| formula | system | method | remark | result |
|---|---|---|---|---|
| 1L-NbOCl2 in the NbOI2-type phase | at +2% strain along the halogen-bridged axis with the other axis held, in a form with the cell's two metals shifted opposite ways, on the polar form's lattice | r2SCAN+rVV10 | not checked against measurements | energy relative to the polar form 7.16 meV per 8-atom cell |
| an NbOI2-type monolayer of NbOBr2 | at -2% strain along the halogen-bridged axis with the other axis held, in a form with the cell's two metals shifted opposite ways, on the polar form's lattice | PBEsol | not checked against measurements | energy relative to the polar form 7.10 meV per 8-atom cell |
| an NbOI2-type monolayer of NbOI2 | lowest form kept from a search in a 1×1 cell, on the polar form's lattice, space group P2/m | r2SCAN+rVV10 | not checked against measurements; only roughly relaxed, and may have returned to the polar or another known form | energy relative to the polar form 3.00 meV per 8-atom cell; magnitude of the electrostatic potential step across it 0.000 V; thickness between its outer atomic planes 4.60 Å |